An H atom (of a hydroxyl; nearest O at 0.962 and 2.98 Å; its O has Zn at 2.05 Å (which has 4 O), In at 2.16 Å (5 O)) at interstitial H (charge -1; as a hydroxyl; nearest metals Zn at 2.7 Å, In at 2.8 Å, Ga at 2.8 Å, In at 3.0 Å and Zn at 3.1 Å) in low-density amorphous InGaZnO4 (5.24 g/cm³) was studied in LAK on r2SCAN geometries (remark: such values missed their lab check, which had only other elements; a learned potential made the glass; metals trap two of the electrons, and in HSE06 such forms are almost never as stable as charge +1; includes a lasting rearrangement of the glass), where its quadrupole coupling C_Q of ²H equals 0.318 MHz and its field-gradient asymmetry η equals 0.04.